- a free-standing (111) film of 2 cation layers cut from polar orthorhombic (Pca21) Hf0.5Zr0.5O2, polar axis c, Hf and Zr in alternate planes, bare: HSE06 on r2SCAN+rVV10 geometries (remark: not checked against measurements; includes the effect of the field from its faces' net charge) surface excess energy per unit area relative to the parent crystal, averaged over both sides 1.186 J m-2, energy measured from that of the bulk P21/c monoclinic structure 906.2 meV per cation
- unsupported 2-cation-layer HfO2 (001) slab cleaved from the tetragonal P42/nmc phase, indexed on a 3.6 × 3.6 × 5.2 Å cell, with 2 H2O taken up on each face per 25 Å² cell: PBEsol on r2SCAN+rVV10 geometries (remark: not checked against measurements; the film left that phase as it relaxed, and what it became depends on the search) slab energy in excess of the bulk crystal and free H2O at 0 K, divided by the total area of both surfaces -0.285 J m-2, energy above the monoclinic bulk (space group P21/c), with H2O referenced to the free molecule at 0 K -90.9 meV per cation
- free-standing (001) slab of polar orthorhombic (Pca21) ZrO2 with 3 cation layers, polar axis c, bare, faces named by its polarization as cut: PBEsol on r2SCAN+rVV10 geometries (remark: not checked against measurements; the film left that phase as it relaxed, and what it became depends on the search) surface excess energy per unit area relative to the parent crystal, averaged over both sides 1.368 J m-2, energy measured from that of the bulk P21/c monoclinic structure 812.1 meV per cation, vacuum level difference between the polar faces (positive minus negative) -0.02 eV